Calculated properties

## bulk GaAs (F-43m) in which 3.7% of the gallium sites are occupied by beryllium (impurity density 8.1×10²⁰ cm⁻³), neutral dopants in a periodic supercell, undoped r2SCAN lattice parameters, without SOC
LAK on r2SCAN geometries results
remark: the same calculation in HSE06 missed its lab check
theoretical doping-induced band gap change between the host-like band edges: 0.011 eV

## heavily doped InGaZnO4 (R3m) in which 3.1×10²¹ yttrium atoms per cm³ replace 25% of the indium atoms, crystal with separate Ga and Zn layers, neutral dopants in a periodic supercell, undoped r2SCAN lattice parameters, without SOC
HSE06 on r2SCAN geometries results
remark: this method missed its lab check
theoretical doping-induced band gap change between the host-like band edges: 0.320 eV

## 2H-WSe2 (P63/mmc) substitutionally doped with rhenium to 6.7×10²⁰ cm⁻³ (4.17% of the tungsten sites), bulk layered crystal, periodic array of neutral dopants, at the undoped r2SCAN+rVV10 lattice, site symmetry mm2, no spin-orbit coupling
TASK on r2SCAN+rVV10 geometries results
remark: not checked against measurements; another form is close in energy, and other methods may prefer it; other states lie between the host-like edges
theoretical doping-induced band gap change between the host-like band edges: 0.000 eV

## β-Ga2O3 (C2/m) with Zr on 8.33% of the Ga sites (3.2×10²¹ cm⁻³), periodic array of neutral dopants, site beside 6 O, at the undoped r2SCAN lattice, no spin-orbit coupling
TASK on r2SCAN geometries results
remark: the same calculation in HSE06 missed its lab check; dopant states pin the Fermi level, so the carrier count is an estimate
theoretical doping-induced band gap change between the host-like band edges: 0.206 eV